Computed values

Compound	Space group	Case	Method	Result
CoCu3	Cmmm	+3% biaxial strain in the (001) plane	MEAM (force field)	strain energy per atom 16.83 meV per atom; mean biaxial stress (tension positive) 7.410 GPa
cubic MoZnSr2O6	-	-1% (110) biaxial strain	PET-MAD-S 1.6 (machine-learned potential)	strain energy per atom 2.146 meV per atom; mean biaxial stress (tension positive) -2.794 GPa
ordered Ge0.375Si0.625	Pmm2, orthorhombic	(001)-plane biaxial strain: +3%, cell clamped out of plane	PET-OMat-S (machine-learned potential)	strain energy per atom 20.29 meV per atom; mean biaxial stress (tension positive) 4.717 GPa
ordered GeSe0.5Te0.5	Cm, monoclinic	[010] axis strained by +1.5%, remaining dimensions unchanged	PBEsol	strain energy per atom 1.652 meV per atom; uniaxial normal stress (compression negative) 1.648 GPa